Simulation summary

1. gaseous SeOF4, name: tetrafluorooxoselenium: B2GP-PLYP-D3(BJ)//ωB97X-D3(BJ) (remark: not checked against measurements) vertical ionisation energy (VIE) 13.29 eV, adiabatic ionization energy (AIE) 12.28 eV, vertical first electron affinity 1.57 eV, vertical electron detachment energy of the anion 5.27 eV